Computed values

We ran LAK with a full core hole on r2SCAN geometries on an O atom (of a hydroxyl; neighbours Zn at 2.03 Å (which has 4 O), Zn at 2.11 Å (4 O), Zn at 2.12 Å (4 O); H at 0.971 Å; 0.97 Å from the defect) at interstitial H (charge +1; as a hydroxyl; nearest metals Zn at 2.5 Å, Zn at 2.6 Å, Zn at 2.6 Å, In at 2.7 Å and In at 3.2 Å) in amorphous InGaZnO4 of low density (5.24 g/cm³) (1 eV broadening, energy scale calibrated to ZnO's measured peak) (remark: such values missed their lab check; a learned potential made the glass; includes a lasting rearrangement of the glass) and found that its onset of the O K-edge absorption (where the cross-section reaches 0.25 Mb) is 533.26 eV, its centroid of the O K-edge absorption (over 528 to 548 eV) is 538.97 eV, its peak energy of the O K-edge absorption (1st of 2 peaks) is 535.9 eV and its peak energy of the O K-edge absorption (2nd of 2 peaks) is 537.8 eV.